DFT results

formula	space group	system	functional	remark	formation energy [eV]
Ge$_{11}$Si$_5$	Cm	neutral V$_{Ge}$ center (site 8 of 11), supercell of 48 atoms, under germanium-rich conditions	DFT-r2SCAN	doubtful: a label or description may not fit the structure that was computed	2.77